DFT results

Crystal  Theory  Valence band discontinuity ΔE_v (positive if higher in SrO2) [eV]
SrO2 (001) [I4/mmm] on GeSb2Te4 (0001) [R-3m]  r2SCAN+rVV10 with HSE06 band edges  -1.55